Calculated properties

compound  symmetry  system  theory  CBM effective mass [mₑ]
LiI  Fm-3m  -  DFT (LDA)  0.56
BaAl₂HfO₆  I4̄2m  -  mBJ  1.41
GaAl2BN4  Cm  -  PBE+D3(BJ)  0.37
NaLiBa₂As₂  P6̄2m  -3% (101̄0) biaxial strain  DFT-PBE  0.21